First-principles data

| Compound | Space group | System | Theory | Remark | Magnetic moment per atom [μB/atom] |
|---|---|---|---|---|---|
| tetragonal Pt5Co | P4/mmm | - | SOGGA | - | 0.48 |
| monoclinic CuNi2(110) | C2/c | 10.7 Å thin film | GGA-PBEsol | - | 0.33 |
| monoclinic Pb2RuKO6(010) | P21/c | 12.5 Å thin film | r²SCAN | - | 0.17 |
| orthorhombic PtCo5Mn6(001) | Immm | 12.1 Å thin film | r²SCAN | - | 2.39 |
| Y2FeAl6 | Fm-3m | - | r²SCAN | doubtful | 0.21 |
| tetragonal Ni3Pt(100) | I4/mmm | 7.2 Å thin film | r2SCAN+rVV10 | - | 0.73 |
| orthorhombic Ni5Co | Cmmm | - | r2SCAN+rVV10 | - | 0.93 |
| rhombohedral GdRbO2(11-20) | R-3m | 5.3 Å thin film | HISS | - | 1.75 |
| monoclinic NiCu3RuCoW2 | C2/m | - | GAM | - | 0.27 |
| tetragonal NiCo2(001) | I41/amd | 20.7 Å thin film | HSE | doubtful: the run may have ended in a false, metastable or unconverged electronic or spin state | 1.56 |
| orthorhombic AgCeSi2(001) | Cmcm | 6.2 Å thin film | GGA-PBEsol | - | 0.23 |
| U4Ir4GaSn | P4/m | - | GGA-PBEsol | - | 0.26 |
| rhombohedral AgNiPt2(11-20) | R-3m | 8.2 Å thin film | GGA-PBEsol | - | 0.35 |
| FePt4Pd | P4/mmm | (101) surface, 10.6 Å film | GGA-PBEsol | - | 0.62 |
| orthorhombic VTiHf2O8 | Imm2 | - | TPSS | - | 0.08 |
| Mg2MnI6 | P-31m | sheet, 2 layers | rVV10 | - | 0.56 |